At the optB86b-vdW on r2SCAN geometries level, solute Mo atoms in CoSi2 [Fm-3m] (rich limits set by the pure elements or spontaneous vacancies, ignoring other compounds) (remark: the same calculation in r2SCAN missed its lab check; this route is in doubt) shows an equilibrium activation energy for diffusion by the Co vacancy mechanism, relative to its most stable site (Co-rich limit) of 6.31 eV and an equilibrium activation energy Q for diffusion via Co vacancies in the Si-rich limit, measured from its lowest-energy site of 3.30 eV.